DFT results

compound	symmetry	method	bulk elastic modulus [GPa]
Ga₄As₂O₉	Pbam	r2SCAN meta-GGA	107
AlGd₃O	Pm3̄m	r²SCAN+rVV10	87
Cu₃Ir	Pm3̄m	r2SCAN meta-GGA	212
GaMg₈Sb₇F₄₀	P1	r2SCAN meta-GGA	47
GaFeMn	P6₃/mmc	r2SCAN meta-GGA	147
Mg₉Ge₅	P6₃/m	r2SCAN meta-GGA	59
spinel Co₂CuSe₄	Fd3̄m	r2SCAN meta-GGA	102
Nb₂P₄O₁₅	P2₁	r2SCAN meta-GGA	40
KCuZnTe2	Pnma	r2SCAN meta-GGA	36
ordered InTe₀.₅S₂.₅	P1	r2SCAN meta-GGA	18
Ga₂Sr₃As₄	C2/c	r²SCAN+rVV10	50
PdLa₂BaO₅	P4/mbm	r2SCAN meta-GGA	124